Formula & Method & Density of states within about 0.2 eV of the Fermi level [states/eV per atom] & Mean Fermi velocity [10⁵ m/s] \\
\hline
simple cubic silicon & PW91 & 0.427 & 13.09 \\